Simulation summary

Task: estimate the r²SCAN+rVV10 result for Mo(CO)6 adsorbed on a full inhibitor layer of butyltrihydroxysilane (bound by Si(nBu)(OH)3 + OH* → SiC4H11O3* + H2O; 3.6 per nm²), less one molecule per cell, on amorphous Al2O3 with 7.2×10¹⁴ OH/cm² (lateral cell area: 1.11 nm²) (remark: not checked against measurements; one patch of a glass that a learned potential made; the reference layer relaxed to a lower form; the slab has a lower form).
Answer: molecular adsorption energy (negative if bound) -0.72 eV